{"compound": "AlTeI", "space_group": "Pnnm, #58", "method": "HSE06", "theoretical band gap [eV]": 3.1}
{"compound": "ScCoSi", "space_group": "Pnma, #62", "method": "LDA", "volume [Å³/atom]": 14}
{"compound": "CdAlSbS", "space_group": "Pca2_1, #29", "method": "r²SCAN+rVV10", "volume [Å³/atom]": 27}
{"compound": "Cu2ZnSiTe2Se2", "space_group": "P1, #1", "method": "r²SCAN+rVV10", "volume [Å³/atom]": 23}